B2CaFe2 [I4/mmm] by PBEsol+DMFT => max. long-lived d moment (PM state) 0.508 μB, instantaneous d-shell moment (maximum over sites) 1.735 μB, quasi-particle mass in units of the bare band mass 1.730
NaFeO3 [R-3] by PBEsol+DMFT => max. long-lived d moment (PM state) 2.813 μB, instantaneous d-shell moment (maximum over sites) 3.086 μB
W3Ru3AgAl [Pmm2] by PBEsol+DMFT => max. long-lived d moment (PM state) 0.215 μB, instantaneous d-shell moment (maximum over sites) 1.567 μB, quasi-particle mass in units of the bare band mass 1.145
L12 Fe3Pt, uniaxial [110] strain of +4.5% by PBEsol+DMFT => max. long-lived d moment (PM state) 2.370 μB, instantaneous d-shell moment (maximum over sites) 2.681 μB
NiAl2Cu3 [Pmmm] by PBEsol+DMFT => max. long-lived d moment (PM state) 0.013 μB, instantaneous d-shell moment (maximum over sites) 0.922 μB, quasi-particle mass in units of the bare band mass 1.046
BPRu2Sc [Cmcm] by PBEsol+DMFT => max. long-lived d moment (PM state) 0.088 μB, instantaneous d-shell moment (maximum over sites) 1.470 μB, quasi-particle mass in units of the bare band mass 1.089
Co6TaW [Pmm2], (001) plane strained biaxially by +1% by PBEsol+DMFT => max. long-lived d moment (PM state) 0.380 μB, instantaneous d-shell moment (maximum over sites) 1.476 μB, quasi-particle mass in units of the bare band mass 1.564
GePd2S6 [C2/m] by PBEsol+DMFT => max. long-lived d moment (PM state) 0.017 μB, instantaneous d-shell moment (maximum over sites) 0.971 μB
Cu5NiRh4 [P3m1] by PBEsol+DMFT => max. long-lived d moment (PM state) 0.332 μB, instantaneous d-shell moment (maximum over sites) 1.285 μB, quasi-particle mass in units of the bare band mass 1.449
Hf2O8TiV [C222], (100) plane strained biaxially by -1% by PBEsol+DMFT => max. long-lived d moment (PM state) 0.981 μB, instantaneous d-shell moment (maximum over sites) 1.535 μB
Cr3Si-type PtV3 by PBEsol+DMFT => max. long-lived d moment (PM state) 0.315 μB, instantaneous d-shell moment (maximum over sites) 1.911 μB, quasi-particle mass in units of the bare band mass 1.332
Fe2Te3Tl [Cmcm] by PBEsol+DMFT => max. long-lived d moment (PM state) 2.487 μB, instantaneous d-shell moment (maximum over sites) 2.802 μB
Co2Si2Ti [I4/mmm] by PBEsol+DMFT => max. long-lived d moment (PM state) 0.156 μB, instantaneous d-shell moment (maximum over sites) 1.625 μB, quasi-particle mass in units of the bare band mass 1.261
Co2Mn2TiZr [Pc] by PBEsol+DMFT => max. long-lived d moment (PM state) 0.779 μB, instantaneous d-shell moment (maximum over sites) 2.160 μB, quasi-particle mass in units of the bare band mass 1.572
BaNi3Si [P4/nmm] by PBEsol+DMFT => max. long-lived d moment (PM state) 0.135 μB, instantaneous d-shell moment (maximum over sites) 0.948 μB, quasi-particle mass in units of the bare band mass 1.513
MoS4Se2Ti2 [Cm] by PBEsol+DMFT => max. long-lived d moment (PM state) 0.460 μB, instantaneous d-shell moment (maximum over sites) 1.842 μB, quasi-particle mass in units of the bare band mass 1.245
Co3Mo2 [R-3m] by PBEsol+DMFT => max. long-lived d moment (PM state) 1.097 μB, instantaneous d-shell moment (maximum over sites) 1.802 μB, quasi-particle mass in units of the bare band mass 2.495
CoFeMnPt [I-4m2], at the lattice parameters of MnFeCoNi by PBEsol+DMFT => max. long-lived d moment (PM state) 1.264 μB, instantaneous d-shell moment (maximum over sites) 2.356 μB, quasi-particle mass in units of the bare band mass 2.202
CuMnO2 [P-1], +2% uniaxial strain along [100] by PBEsol+DMFT => max. long-lived d moment (PM state) 3.921 μB, instantaneous d-shell moment (maximum over sites) 3.995 μB
BiLuOV [Pmma] by PBEsol+DMFT => max. long-lived d moment (PM state) 3.030 μB, instantaneous d-shell moment (maximum over sites) 3.210 μB
GaGe3Mn4 [R3], (10-10) plane strained biaxially by +3.6% by PBEsol+DMFT => max. long-lived d moment (PM state) 1.871 μB, instantaneous d-shell moment (maximum over sites) 2.604 μB
Ge3NiPt2Zr3 [P3m1], (11-20) plane strained biaxially by -1% by PBEsol+DMFT => max. long-lived d moment (PM state) 0.016 μB, instantaneous d-shell moment (maximum over sites) 1.017 μB
MoO4Pd [P2/c] by PBEsol+DMFT => max. long-lived d moment (PM state) 1.387 μB, instantaneous d-shell moment (maximum over sites) 1.588 μB
RuSn2 [Fm-3m] by PBEsol+DMFT => max. long-lived d moment (PM state) 0.122 μB, instantaneous d-shell moment (maximum over sites) 1.393 μB, quasi-particle mass in units of the bare band mass 1.122
Fe2HfPd9 [P4/mmm], (110) plane strained biaxially by -1% by PBEsol+DMFT => max. long-lived d moment (PM state) 2.996 μB, instantaneous d-shell moment (maximum over sites) 3.107 μB
AuCo7 [Fm-3m], at the lattice parameters of Co7Cu by PBEsol+DMFT => max. long-lived d moment (PM state) 0.830 μB, instantaneous d-shell moment (maximum over sites) 1.653 μB, quasi-particle mass in units of the bare band mass 2.345
Fe4CoGa5 [P4/mmm], -1% biaxial strain in the (001) plane by PBEsol+DMFT => max. long-lived d moment (PM state) 0.716 μB, instantaneous d-shell moment (maximum over sites) 1.812 μB, quasi-particle mass in units of the bare band mass 1.800
Li14Mn2O9 [P-3], (0001) plane strained biaxially by +1% by PBEsol+DMFT => max. long-lived d moment (PM state) 4.763 μB, instantaneous d-shell moment (maximum over sites) 4.787 μB
FeIr4Zn2Sn [P4/mmm] by PBEsol+DMFT => max. long-lived d moment (PM state) 2.907 μB, instantaneous d-shell moment (maximum over sites) 3.052 μB
hcp Ni, sheared by +0.75% between the [0001] and [1-100] axes by PBEsol+DMFT => max. long-lived d moment (PM state) 0.336 μB, instantaneous d-shell moment (maximum over sites) 1.042 μB, quasi-particle mass in units of the bare band mass 2.322
CoSi2 [I4/mcm] by PBEsol+DMFT => max. long-lived d moment (PM state) 0.068 μB, instantaneous d-shell moment (maximum over sites) 1.321 μB, quasi-particle mass in units of the bare band mass 1.154
Ag2CuF4 [Cmce], (001) plane strained biaxially by -0.5% by PBEsol+DMFT => max. long-lived d moment (PM state) 0.938 μB, instantaneous d-shell moment (maximum over sites) 0.981 μB